Crystal, Space group, Theory, Density of electronic states g(E) within roughly 0.2 eV on either side of the Fermi level [states/eV per atom]
Zr2VCN2, "P3m1, No. 156", PBEsol, 0.416